Calculated properties

hexagonal perovskite Ba5Ta4O15 / r²SCAN / shear modulus G: 67 GPa / elastic modulus: 172 GPa
Pd3Se6S2 in R-3 / r2SCAN+rVV10 / shear modulus G: 24 GPa / elastic modulus: 64 GPa
ScNi4Sn in F-43m / r²SCAN / shear modulus G: 66 GPa / elastic modulus: 175 GPa
CsSi21As3 in Pm / r²SCAN / shear modulus G: 24 GPa / elastic modulus: 61 GPa